With HSEsol, we obtain for CaLa3Fe4C4 (I4mm) a density of states within about 0.4 eV of the Fermi energy of 0.486 states/eV per atom and a CaFeC–LaFeC mixing energy (P4/nmm endmembers as reference) of 7.449 meV atom⁻¹.